With r2SCAN, we obtain for HfOS in P2₁3 (remark: signs depend on the cell's orientation) a linear electrooptic coefficient r41 (electronic only) of -1.55 pm/V. With r2SCAN, we obtain for Ag2AlBO4 in I-4 (remark: signs depend on the cell's orientation) a linear electrooptic coefficient r63 (electronic only) of 1.12 pm/V, a linear electrooptic coefficient r41 (electronic only) of 1.14 pm/V, a linear electrooptic coefficient r51 (electronic only) of -0.24 pm/V and a linear electrooptic coefficient r13 (electronic only) of -0.23 pm/V. With r²SCAN and r²SCAN+rVV10, we obtain for CuCdAlTe₃ in Cm (remark: signs depend on the cell's orientation) a linear electrooptic coefficient r11 (electronic only) of -4.19 pm/V, a linear electrooptic coefficient r33 (electronic only) of 2.91 pm/V, a linear electrooptic coefficient r31 (electronic only) of 2.22 pm/V, a linear electrooptic coefficient r53 (electronic only) of 2.24 pm/V, a linear electrooptic coefficient r21 (electronic only) of 2.19 pm/V and a linear electrooptic coefficient r42 (electronic only) of -1.59 pm/V. With r2SCAN, we obtain for YInWO₆ in P4₂nm (remark: signs depend on the cell's orientation) a linear electrooptic coefficient r33 (electronic only) of 0.26 pm/V, a linear electrooptic coefficient r51 (electronic only) of 0.59 pm/V and a linear electrooptic coefficient r13 (electronic only) of 0.64 pm/V. With r²SCAN and r²SCAN+rVV10, we obtain for TeSe₃O in P1 (remark: signs depend on the cell's orientation) a linear electrooptic coefficient r11 (electronic only) of 7.53 pm/V, a linear electrooptic coefficient r32 (electronic only) of 1.79 pm/V, a linear electrooptic coefficient r42 (electronic only) of -0.48 pm/V, a linear electrooptic coefficient r22 (electronic only) of 0.06 pm/V, a linear electrooptic coefficient r43 (electronic only) of 2.14 pm/V and a linear electrooptic coefficient r62 (electronic only) of 0.14 pm/V. With r2SCAN, we obtain for ZnAlAsS in R3m (remark: signs depend on the cell's orientation) a linear electrooptic coefficient r51 (electronic only) of -1.14 pm/V, a linear electrooptic coefficient r22 (electronic only) of -1.25 pm/V, a linear electrooptic coefficient r13 (electronic only) of -1.13 pm/V and a linear electrooptic coefficient r33 (electronic only) of 1.64 pm/V. Calculations on NaNd3GeS7 in P63 with r2SCAN (remark: signs depend on the cell's orientation) yield a linear electrooptic coefficient r33 (electronic only) of 0.11 pm/V, a linear electrooptic coefficient r13 (electronic only) of -0.32 pm/V, a linear electrooptic coefficient r51 (electronic only) of -0.31 pm/V and a linear electrooptic coefficient r41 (electronic only) of 0.00 pm/V. Calculations on ordered Mg₀.₄Cd₀.₂Zn₀.₄Te in I4̄m2 with r²SCAN and r²SCAN+rVV10 (remark: signs depend on the cell's orientation) yield a linear electrooptic coefficient r13 (electronic only) of 2.97 pm/V and a linear electrooptic coefficient r51 (electronic only) of 3.06 pm/V. Calculations on InSnO₂F in P4mm with r²SCAN and r²SCAN+rVV10 (remark: signs depend on the cell's orientation) yield a linear electrooptic coefficient r33 (electronic only) of 2.78 pm/V, a linear electrooptic coefficient r51 (electronic only) of 0.09 pm/V and a linear electrooptic coefficient r13 (electronic only) of 0.08 pm/V. Calculations on MgHg₂S₃ in Imm2 with r²SCAN and r²SCAN+rVV10 (remark: signs depend on the cell's orientation) yield a linear electrooptic coefficient r51 (electronic only) of 3.27 pm/V, a linear electrooptic coefficient r13 (electronic only) of 3.05 pm/V, a linear electrooptic coefficient r42 (electronic only) of -3.43 pm/V, a linear electrooptic coefficient r23 (electronic only) of -3.39 pm/V and a linear electrooptic coefficient r33 (electronic only) of -0.23 pm/V. With r²SCAN and r²SCAN+rVV10, we obtain for SiSeS in Ima2 (remark: signs depend on the cell's orientation) a linear electrooptic coefficient r33 (electronic only) of 0.81 pm/V, a linear electrooptic coefficient r23 (electronic only) of 0.19 pm/V, a linear electrooptic coefficient r42 (electronic only) of 0.18 pm/V, a linear electrooptic coefficient r13 (electronic only) of 0.07 pm/V and a linear electrooptic coefficient r51 (electronic only) of 0.10 pm/V. Calculations on MgCdTe2 in Pm with r²SCAN and r²SCAN+rVV10 (remark: signs depend on the cell's orientation) yield a linear electrooptic coefficient r33 (electronic only) of -3.37 pm/V, a linear electrooptic coefficient r62 (electronic only) of -2.10 pm/V, a linear electrooptic coefficient r21 (electronic only) of -1.88 pm/V, a linear electrooptic coefficient r42 (electronic only) of 1.83 pm/V, a linear electrooptic coefficient r23 (electronic only) of 1.75 pm/V and a linear electrooptic coefficient r11 (electronic only) of 0.96 pm/V. Calculations on ZnIn₂Se₃S in P1 with r²SCAN and r²SCAN+rVV10 (remark: signs depend on the cell's orientation) yield a linear electrooptic coefficient r63 (electronic only) of -3.09 pm/V, a linear electrooptic coefficient r52 (electronic only) of -3.10 pm/V, a linear electrooptic coefficient r41 (electronic only) of -3.10 pm/V, a linear electrooptic coefficient r53 (electronic only) of 0.26 pm/V, a linear electrooptic coefficient r31 (electronic only) of 0.29 pm/V and a linear electrooptic coefficient r13 (electronic only) of 0.06 pm/V. With r²SCAN and r²SCAN+rVV10, we obtain for ordered MoSe₀.₅S₁.₅ in P3m1 (remark: signs depend on the cell's orientation) a linear electrooptic coefficient r33 (electronic only) of -2.54 pm/V, a linear electrooptic coefficient r51 (electronic only) of -0.14 pm/V, a linear electrooptic coefficient r22 (electronic only) of 0.11 pm/V and a linear electrooptic coefficient r13 (electronic only) of -0.06 pm/V. Calculations on Sr₁₄Sn₃As₁₂ in R3 with r²SCAN and r²SCAN+rVV10 (remark: signs depend on the cell's orientation) yield a linear electrooptic coefficient r33 (electronic only) of 0.57 pm/V, a linear electrooptic coefficient r51 (electronic only) of 2.38 pm/V, a linear electrooptic coefficient r22 (electronic only) of 1.24 pm/V, a linear electrooptic coefficient r13 (electronic only) of 2.32 pm/V, a linear electrooptic coefficient r11 (electronic only) of 0.41 pm/V and a linear electrooptic coefficient r41 (electronic only) of 0.00 pm/V. Calculations on GaTe in R3m with r²SCAN and r²SCAN+rVV10 (remark: signs depend on the cell's orientation) yield a linear electrooptic coefficient r22 (electronic only) of -2.52 pm/V, a linear electrooptic coefficient r33 (electronic only) of 1.09 pm/V, a linear electrooptic coefficient r51 (electronic only) of 0.32 pm/V and a linear electrooptic coefficient r13 (electronic only) of 0.24 pm/V. Calculations on cubic ZnTe with r²SCAN and r²SCAN+rVV10 (remark: signs depend on the cell's orientation) yield a linear electrooptic coefficient r41 (electronic only) of -3.48 pm/V. With r²SCAN and r²SCAN+rVV10, we obtain for AuInTe₂ in I4̄2m (remark: signs depend on the cell's orientation) a linear electrooptic coefficient r41 (electronic only) of 3.60 pm/V and a linear electrooptic coefficient r63 (electronic only) of 3.14 pm/V. With r²SCAN and r²SCAN+rVV10, we obtain for Ba₄OCl₆ in P6₃mc (remark: signs depend on the cell's orientation) a linear electrooptic coefficient r13 (electronic only) of 0.05 pm/V, a linear electrooptic coefficient r33 (electronic only) of -0.24 pm/V and a linear electrooptic coefficient r51 (electronic only) of 0.05 pm/V. With r²SCAN and r²SCAN+rVV10, we obtain for cinnabar-type HgSe (remark: signs depend on the cell's orientation) a linear electrooptic coefficient r11 (electronic only) of 1.51 pm/V and a linear electrooptic coefficient r41 (electronic only) of 0.00 pm/V. Calculations on BaTiSi3O9 in P-6c2 with r2SCAN (remark: signs depend on the cell's orientation) yield a linear electrooptic coefficient r22 (electronic only) of -0.42 pm/V. With r2SCAN, we obtain for KMgBO₃ in P2₁3 (remark: signs depend on the cell's orientation) a linear electrooptic coefficient r41 (electronic only) of -0.09 pm/V. With r2SCAN, we obtain for Ba₂MgGe₂O₇ in P4̄2₁m (remark: signs depend on the cell's orientation) a linear electrooptic coefficient r41 (electronic only) of -0.02 pm/V and a linear electrooptic coefficient r63 (electronic only) of -0.02 pm/V. With r2SCAN, we obtain for alpha-BeO (remark: signs depend on the cell's orientation) a linear electrooptic coefficient r33 (electronic only) of 0.11 pm/V, a linear electrooptic coefficient r13 (electronic only) of 0.06 pm/V and a linear electrooptic coefficient r51 (electronic only) of 0.06 pm/V. With r2SCAN, we obtain for YCuSc₄S₈ in R3m (remark: signs depend on the cell's orientation) a linear electrooptic coefficient r33 (electronic only) of -5.19 pm/V, a linear electrooptic coefficient r51 (electronic only) of 2.45 pm/V, a linear electrooptic coefficient r22 (electronic only) of -2.15 pm/V and a linear electrooptic coefficient r13 (electronic only) of 2.42 pm/V. With r2SCAN, we obtain for perovskite LaWN₃ (remark: signs depend on the cell's orientation) a linear electrooptic coefficient r51 (electronic only) of -1.50 pm/V, a linear electrooptic coefficient r33 (electronic only) of -3.01 pm/V, a linear electrooptic coefficient r13 (electronic only) of -1.17 pm/V and a linear electrooptic coefficient r22 (electronic only) of -0.49 pm/V. Calculations on AgZn₃GaS₅ in P1 with r2SCAN (remark: signs depend on the cell's orientation) yield a linear electrooptic coefficient r11 (electronic only) of 1.73 pm/V, a linear electrooptic coefficient r21 (electronic only) of -0.63 pm/V, a linear electrooptic coefficient r31 (electronic only) of -0.66 pm/V, a linear electrooptic coefficient r53 (electronic only) of -0.65 pm/V, a linear electrooptic coefficient r62 (electronic only) of -0.62 pm/V and a linear electrooptic coefficient r22 (electronic only) of 0.21 pm/V. With r2SCAN, we obtain for CaBi₂PdO₆ in R3 (remark: signs depend on the cell's orientation) a linear electrooptic coefficient r51 (electronic only) of 0.82 pm/V, a linear electrooptic coefficient r11 (electronic only) of -1.02 pm/V, a linear electrooptic coefficient r13 (electronic only) of 0.76 pm/V, a linear electrooptic coefficient r41 (electronic only) of 0.00 pm/V, a linear electrooptic coefficient r33 (electronic only) of -1.18 pm/V and a linear electrooptic coefficient r22 (electronic only) of 2.60 pm/V. Calculations on wurtzite-derived Mg₂SbN₃ with r2SCAN (remark: signs depend on the cell's orientation) yield a linear electrooptic coefficient r33 (electronic only) of -0.17 pm/V, a linear electrooptic coefficient r23 (electronic only) of 0.13 pm/V, a linear electrooptic coefficient r42 (electronic only) of 0.12 pm/V, a linear electrooptic coefficient r51 (electronic only) of 0.68 pm/V and a linear electrooptic coefficient r13 (electronic only) of 0.75 pm/V. With r²SCAN and r²SCAN+rVV10, we obtain for ordered AuInSe₁.₅S₀.₅ in C2 (remark: signs depend on the cell's orientation) a linear electrooptic coefficient r61 (electronic only) of -2.96 pm/V, a linear electrooptic coefficient r41 (electronic only) of 1.80 pm/V, a linear electrooptic coefficient r12 (electronic only) of -3.04 pm/V, a linear electrooptic coefficient r63 (electronic only) of 1.87 pm/V, a linear electrooptic coefficient r52 (electronic only) of 1.82 pm/V and a linear electrooptic coefficient r43 (electronic only) of 1.54 pm/V. With r2SCAN, we obtain for Zn₃Al₂Se₆ in R3 (remark: signs depend on the cell's orientation) a linear electrooptic coefficient r33 (electronic only) of -1.66 pm/V, a linear electrooptic coefficient r51 (electronic only) of 0.84 pm/V, a linear electrooptic coefficient r13 (electronic only) of 0.86 pm/V, a linear electrooptic coefficient r11 (electronic only) of 0.32 pm/V, a linear electrooptic coefficient r41 (electronic only) of 0.00 pm/V and a linear electrooptic coefficient r22 (electronic only) of 0.01 pm/V. With r2SCAN, we obtain for ordered Mg₀.₅Hg₀.₅S in P4̄m2 (remark: signs depend on the cell's orientation) a linear electrooptic coefficient r51 (electronic only) of 2.33 pm/V and a linear electrooptic coefficient r13 (electronic only) of 2.18 pm/V.